CaPd2P2 [I4/mmm], neutral Pd vacancy, 25-atom cell, from the pure elements / PET-OMAD-S (machine-learned potential) / defect formation enthalpy ΔH_f 1.02 eV